Simulation summary

With r2SCAN+rVV10, we obtain for Sr3Y4S8 (C2/m) a reflection dip wavelength λ_dip of 670 nm and a reflectivity at the dip of 4 %. With r2SCAN meta-GGA, we obtain for SrCaSi (F-43m) a calculated band-gap energy of 0.66 eV. With r2SCAN meta-GGA, we obtain for Y2Pt8B (Amm2) an interband ε2 at 0.5 eV of 82, an interband ε2 at 0.75 eV of 51, an interband ε2 at 1 eV of 44, an interband ε2 at 1.25 eV of 37, an interband ε2 at 1.5 eV of 38 and an interband ε2 at 2 eV of 25. Calculations on Sr3Fe2O5 (Immm) with r2SCAN+U yield a K/μ of 1.78, a longitudinal sound velocity of 6.04 km/s, a transverse speed of sound of 3.43 km/s, an average sound speed v_avg of 3.81 km/s, a ΘD of 465 K and a minimum lattice thermal conductivity κ_min of 1.2 W/(m K). Calculations on ScNiPtIn (F-43m) with r2SCAN meta-GGA yield a DOS at the Fermi level (SOC included) of 0.42 per eV per atom. Calculations on YPtGa4 (P-1) with r2SCAN meta-GGA yield a ⟨V_Bader⟩(Y) of 15.7 Å3, a ⟨V_Bader⟩(Pt) of 23.1 Å3 and a ⟨V_Bader⟩(Ga) of 17.7 Å3. Calculations on Ra2H3Cl (P-3m1) with r2SCAN meta-GGA yield a first-neighbor distance r(Ra–H) of 2.67 Å, a nearest-neighbour H–H distance of 2.90 Å and a first-neighbor distance r(Ra–Cl) of 3.44 Å. With r2SCAN meta-GGA, we obtain for PdGaAl2 (P21/m) a V/N of 16.0 Å³ per atom.